formula; system; method; remark; summed infrared intensity of their stretches (before the step, field normal to the surface) [km/mol]
α-cristobalite SiO2(101) with 4.9 single silanols per nm²; those unreacted O-H bonds that were held in place (1 per cell) around the step O-HfCl3* + Me2NNH2 → O-HfCl2(NHNMe2)* + HCl (earlier: HfCl4 binds at O-H and loses Cl as HCl), 1.6 nm² cell; finite-field PBEsol; "not checked against measurements; each bond is taken as a local mode"; 132